| crystal | system | method | highest occupied level of the slab (before the step, relative to vacuum) [eV] | lowest unoccupied level of the slab (before the step, relative to vacuum) [eV] | change in the cell's outward dipole (at the transition state, from the surface before the step) [e Å] | Hirshfeld charge of the reacting O atom (at the transition state) [e] |
|---|---|---|---|---|---|---|
| α-cristobalite SiO2(101) slab with 4.9 single Si–OH groups per square nanometer of surface | reaction O-H* + Si3H8 → O-SiH2(SiH3)* + SiH4 (first ligand exchange), 1.63 nm² cell | r2SCAN+rVV10 | -8.31 | -1.59 | -0.18 | -0.18 |